Formula  Space group  Case  Functional  Remark  Result
clean TiN(100) slab versus an a-Si$_3$N$_4$ slab with mixed termination (4.3 NH$_2$ + 4.3 NH per nm²)  -  initial uptake of bis(cyclopentadienyl)ruthenium after the inhibitor butanal (100 Pa; a full layer wherever it stays), precursor pressure at the surface 10 Pa  transition-state theory on r2SCAN+rVV10 (no better than guessing on published processes)  this method missed its lab check on sticking probabilities; first steps on ideal surfaces, not a film's selectivity; one patch of a glass that a learned potential made; the limits are for a further step that takes 1 s or no time; the slab has a lower form; this approach missed its lab check on selectivity; uptake on TiN(100) is rough  lower limit of log10 of the uptake rate on TiN(100) over that on Si3N4 (150 °C) -26.1; lower limit of log10 of the uptake rate on TiN(100) over that on Si3N4 (250 °C) -23.3; lower limit of log10 of the uptake rate on TiN(100) over that on Si3N4 (350 °C) -21.4; upper limit of log10 of the uptake rate on TiN(100) over that on Si3N4 (150 °C) -14.5; upper limit of log10 of the uptake rate on TiN(100) over that on Si3N4 (250 °C) -11.6; upper limit of log10 of the uptake rate on TiN(100) over that on Si3N4 (350 °C) -9.5
an intermediate of the gas-phase addition MoOF4 + BH3 → MoH(BH2O)F4  -  singlet, with both the old and the new bonds  ωB97X-D3(BJ)  -  B-H distance (bond that the reaction breaks) 1.31 Å; B-H Mayer bond order (bond that the reaction breaks) 0.56; Mo-H distance (bond that the reaction forms) 1.93 Å; Mo-H Mayer bond order (bond that the reaction forms) 0.41; B-O distance (bond that the reaction forms) 1.54 Å; B-O Mayer bond order (bond that the reaction forms) 0.65
Si-Si bond breaking by HF in the presence of H$_3$O⁺ in water for silicon modeled as a Si(OH)$_3$-SiH$_3$ cluster  -  extra explicit H2O: 3, etchant: 1 mol/L, preassociated, mechanism: associative, path: alternative to lowest found  ωB97M-V/C-PCM//B3LYP-D4  this method missed its lab check  Gibbs energy barrier at 25 °C (largest rise from the reactants or any minimum reached first) 126.1 kJ/mol
gas-phase reaction MoCl2(NH2)3 → MoCl(NH2)3 + Cl  -  -  PBE0-D3(BJ)  a ground state's spin is unsure  bond dissociation enthalpy at 298 K 327.5 kJ/mol; reaction entropy at 298 K and 1 bar 158 J/(mol K)
clean TiN(100) surface after uptake of 22.4 H atoms/nm²  -  reaction H(g) → H(surface), 0.71 nm² surface cell  r2SCAN+rVV10  not checked against measurements; a rebuilt layer, which a real surface needn't reach  mean reaction energy (from zero up to this coverage) -2.30 eV
multilayer WS$_2$ (layers: 7, stacking: AbA BcB CaC AbA BcB CaC AbA)  -  site order: bottom to top, uppercase = anion  r2SCAN+rVV10  not checked against measurements  share of the conduction band minimum on layer 4 from the bottom 0.00 %; share of the conduction band minimum on layer 5 from the bottom 0.00 %; share of the conduction band minimum on layer 6 from the bottom 0.00 %; share of the conduction band minimum on layer 7 from the bottom 0.00 %
Pb/h-BN free-standing monolayer with a pentagon-heptagon grain boundary, tilt angle 21.8°, homoelemental B-B bonds (one Pb atom)  -  adatom arriving from the upper side, at its relaxed position  r2SCAN+rVV10  -  Bader charge of Pb 0.19 e; Hirshfeld moment of Pb 1.43 μB; net spin moment 2 μB; shortest Pb-N distance 2.84 Å; shortest Pb-B distance 2.98 Å
H_i in a-Ga-Zn-O (Ga:Zn = 1:1)  -  simulation cell of 162 atoms, sample ID 6  r²SCAN  a learned potential made the glass; not checked against measurements; the RPA puts such levels lower in energy  transition level below conduction band (+1/-1, between each charge's most stable site, counting only the hydride at -1) -0.62 eV; transition level below conduction band (+1/-1, between each charge's most stable site) -0.53 eV
HfO$_2$, polar orthorhombic phase (Pca21)  -  (011) film, -1% biaxial strain, homogeneous switching via Pbcm with O crossing the cation planes  r2SCAN+rVV10  this method missed its lab check; real films switch at far lower fields  intrinsic coercive field from the path's steepest slope (forward) 17.9 MV/cm; intrinsic coercive field from the path's steepest slope (backward) 18.0 MV/cm
single O$_2$ molecule in an interstitial position in amorphous In$_2$O$_3$  -  charge -2, as a peroxide ion, with O bonded to In at 2.19 Å, In at 2.36 Å, and O bonded to In at 2.19 Å, In at 2.26 Å, In at 2.55 Å  r²SCAN  a learned potential made the glass; in a larger cell the conduction band may take its electrons  O-O bond length 1.465 Å; highest harmonic wavenumber of the defect's atoms, with the host held 904 cm-1; mean Bader charge of that O -0.71 e
AlMe3 adsorbed on amorphous Ta2O5 with 4.7 OH per nm²  -  non-dissociative adsorption, θ = 0.79 nm⁻²  rev-vdW-DF2//r2SCAN+rVV10  not checked against measurements; one small patch, and a learned potential made the glass; counts from the monomer, though the vapour can be largely dimers; the surface is metastable, as it has a lower form  adsorption energy (negative if bound) -1.56 eV
uncovered (111) face of copper  -  C atom (bonded to 3 H and C) of intact adsorbed BuSH, θ = 1.14 nm⁻²  r2SCAN ΔSCF on r2SCAN+rVV10 geometries  its lab check passed, but had no case like this; the hole is probably overscreened in this small cell  core-level C 1s binding energy (from the Fermi level, calibrated to one measured line) 284.83 eV
hydrogen-terminated silicon (110) surface with one H atom on each topmost Si  -  reaction Si-H* + MoO2Cl2 → Si-(MoO2Cl2·H)*, 1.25 nm² slab cell, gas phase at 10 Pa  transition-state theory on r2SCAN+rVV10  this method missed its lab check on sticking probabilities; the product can fall back, so it assumes a further step that takes 1 s; with estimated vibrations  log10 of the net rate per site in s⁻¹, ignoring competing reactions (150 °C) -7.6; log10 of the net rate per site in s⁻¹, ignoring competing reactions (250 °C) -8.7; log10 of the net rate per site in s⁻¹, ignoring competing reactions (350 °C) -9.4; log10 of the net rate per site in s⁻¹, ignoring competing reactions (450 °C) -10.0
Mo adatom on Ir(111)  -  -  RPBE  the same calculation in r2SCAN+rVV10 missed its lab check on metal adatoms  adsorption energy from the free atom (negative if bound) -4.587 eV
Fe grown pseudomorphically on Re(0001)  -  -  GGA-PBEsol  the same calculation in r2SCAN+rVV10 missed its lab check on wetting  energy per atom to add monolayer 3 from the unstrained bulk metal 0.33 eV
the first transition state in the aqueous cleavage of the Si-N bond of Si(OH)3-NH2 (a cluster model of silicon nitride) by NH2O⁻  -  3 further explicit waters, etchant at 1 mol/L, associative path; at this point: Si-O forms  B3LYP-D4/C-PCM  -  Si-N distance (bond to the leaving group) 1.730 Å; magnitude of the imaginary frequency 128 cm-1; Si-O distance (forming bond) 2.381 Å; angle between the forming bond and the bond to the leaving group 80 degrees
gaseous SnH3(OMe)  -  name: trihydrido(methoxo)tin  ωB97M-V//ωB97X-D3(BJ)  -  O 2p share of the orbital emptied by vertical ionization 74 %; H 1s share of the orbital emptied by vertical ionization 20 %; C 2p share of the orbital emptied by vertical ionization 4 %; root-mean-square radius of the orbital emptied by vertical ionization 1.5 Å
missing O atom near the interface of amorphous HfO$_2$ with amorphous InGaZn$_4$O$_7$  -  z = 0.2 Å into amorphous HfO$_2$, with z = 0 at interface 1  HSE  one site in one model; one charge is only metastable; the defect moves or rebonds away from this site; a lower structure may be missing; this method missed its lab check  transition level above valence band of amorphous InGaZn4O7 (+2/0) 4.56 eV
gaseous CHI2⁻  -  singlet, anion of: diiodomethyl radical  ωB97X-D3(BJ)  -  C-H distance 1.103 Å; C-I distance (center to ligand) 2.219 Å; H-C-I angle 97 degrees; I-C-I angle 106 degrees
the gas-phase reaction Ca(guan)2 → Ca(guan) + guan  -  guan: N,N'-diisopropyl-2-dimethylamidoguanidinato  PBE0-D3(BJ)  not checked against measurements  bond dissociation enthalpy at 298 K 405.7 kJ/mol; reaction entropy at 298 K and 1 bar 219 J/(mol K)
one F atom on free-standing pristine monolayer h-BN  -  -  transition-state theory on r2SCAN+rVV10  not checked against measurements; bonds of the sheet break open; the atom probably desorbs more easily than it passes; rough, by a factor of ten or more; no tunnelling  log10 of the rate of crossing the barrier through the sheet in s⁻¹ (from where it lands, 25 °C) -77.8; log10 of the prefactor for crossing the barrier through the sheet in s⁻¹ (from where it lands, 25 °C) 12.1; log10 of the rate of crossing the barrier through the sheet in s⁻¹ (from where it lands, 400 °C) -27.5; log10 of the prefactor for crossing the barrier through the sheet in s⁻¹ (from where it lands, 400 °C) 12.3
aqueous reaction H3PO4 + [Si(OH)3(OAl(OH)3)]⁻ → Si(OH)3(OP(O)(OH)2) + [Al(OH)4]⁻  -  undissociated solutes at 1 mol L⁻¹ in pure water, no explicit solvent molecules  ωB97M-V/SMD//B3LYP-D4  checked against only a few measurements  Gibbs energy of reaction at 25 °C 31.3 kJ/mol; electronic energy of reaction 35.7 kJ/mol
gaseous IrMe(CO)4⁻  -  doublet, anion of: tetracarbonyl(methyl)iridium  ωB97X-D3(BJ)  -  lowest Hirshfeld spin population on one carbonyl ligand 0.02; highest Hirshfeld spin population on one carbonyl ligand 0.69
reaction NH* + O* → OH* + N* on W(110)  -  -  rev-vdW-DF2  not checked against measurements  reaction energy (each species adsorbed separately) 1.07 eV
thermal ALD of IrAl on Al/Ir-terminated IrAl(110) from Ir(CH2CHCH2)3, then Al(CH3)3, then H2  -  doses: 10 Pa for 2 s then 100 Pa for 10 s then 100 Pa for 10 s, with 5 s purges  a mean-field microkinetic model on r2SCAN+rVV10//rev-vdW-DF2 (worse than guessing on published processes)  this model missed its lab check; the model has no sink for the precursor's carbon, so any that stays limits growth; self-limited growth  net Al growth per cycle (300 °C) 1.5 atoms/nm²; net Ir growth per cycle (300 °C) 1.3 atoms/nm²
α-cristobalite SiO2(101) with 4.9 single silanols per nm²  -  band of the antisymmetric deformation of CH3 bonded to C (mixed with the antisymmetric deformation of CH3 bonded to O; 2 modes per cell) at the reacting site after the step O-H* + Si(nPr)(OMe)3 → O-Si(nPr)(OMe)2* + MeOH, 1.6 nm² cell  GGA-PBEsol  such values missed their lab check in r2SCAN+rVV10; the product may have lower forms  harmonic wavenumber (intensity-weighted mean) 1414 cm-1
aqueous [MoF6(OH)]⁻  -  capped octahedral, singlet  ωB97M-V/SMD//B3LYP-D4 with no outer waters  -  lowest Wiberg bond order from Mo to F 0.61; highest Wiberg bond order from Mo to F 0.69; Wiberg bond order from Mo to hydroxide 1.04
bcc Ta  -  vanadium at a substitutional site  GGA-PBEsol  this method missed its lab check  isotropic principal value of the elastic dipole (positive if it expands the crystal) -5.4 eV
clean (0001) facet of Co  -  reaction Ru(EtCp)2 → C14H17Ru* + H* (by C-H scission; Ru(EtCp)2 = bis(ethylcyclopentadienyl)ruthenium) at a full inhibitor layer of butanethiol (bound by BuSH → C4H9S* + ½ H2; 6.1 per nm²), 1.47 nm² slab cell, gas phase at 10 Pa  transition-state theory on r2SCAN+rVV10  not checked against measurements; a surface atom is drawn up, over an unknown barrier; from a constrained structure, not a true saddle; with estimated vibrations  Arrhenius activation energy of the reaction from the adsorbed state (250 °C) 4.71 eV; log10 of the prefactor of the reaction from the adsorbed state in s⁻¹ (250 °C) 13.1; log10 of the rate constant of the reaction from the adsorbed state in s⁻¹ (250 °C) -32.3; log10 of the reaction probability per collision (250 °C) -46.8
fluorinated silicate glass (SiOF) containing 7 at.% F (Si$_{36}$F$_8$O$_{68}$ cell)  -  one HCl molecule, transition state with closest guest–host pair H···O at 1.82 Å, in one cell's bottleneck, bounded by a ring of 11 Si plus 11 O and centred 1.74 Å from the nearest atom of the glass without the guest  r2SCAN+rVV10  the glass is a bond-switching model  Bader charge of the molecule 0.01 e; bond length in the molecule 1.290 Å; largest displacement of an atom of the glass 1.01 Å; strain energy of the glass 0.68 eV
Si2N2O  Cmc21  vacancy of O next to a vacancy of Si, charge 0, spin 1, about C1 symmetry, nucleus: N with 2 Si at 1.69 Å, with the most spin  DD-PBE0 on HSE06 geometries  the ground state is unsure  isotropic ¹⁴N hyperfine coupling a 24.2 MHz; axial ¹⁴N hyperfine coupling b (A∥ = a + 2b) 18.7 MHz; quadrupole coupling eQVzz/h of ¹⁴N 5.40 MHz; net spin on the atom (in its Voronoi cell) 0.805 electrons
amorphous oxide with a metal composition of In:Ga:Zn = 1:1:2  -  O atom (neighbours Ga at 1.84 Å (which has 4 O), Zn at 1.92 Å (4 O), Zn at 1.94 Å (4 O); H at 2.15 Å; 2.15 Å from the defect) at interstitial H (charge 0; as H on metal; nearest metals Zn at 1.7 Å, Ga at 2.0 Å, Zn at 2.3 Å, Ga at 2.5 Å and Ga at 3.4 Å)  r²SCAN  a learned potential made the glass; the structure isn't a minimum in HSE06; this form is never the stable one in HSE06  net s spin on the atom (in its PAW sphere) 0.007 electrons; net p spin on the atom (in its PAW sphere) 0.188 electrons